DFT results

r2SCAN+rVV10 gives an In atom (in Cl3In; bonded to 3 Cl, and to Ge of the surface) of reacted InCl3 (inserted into a surface Ge-Si bond) on Si0.5Ge0.5(100)-(2×1) slab whose dimer atoms each carry one H (θ = 0.82 nm⁻²) (remark: one random arrangement of the alloy; other products may be lower) a minimum In–Cl bond length of 2.34 angstrom, a longest In–Cl bond length of 2.74 angstrom, a d(In–Ge_surf) of 2.58 angstrom and a perpendicular height above the outermost heavy atom of the adsorbate-free substrate of 2.4 angstrom.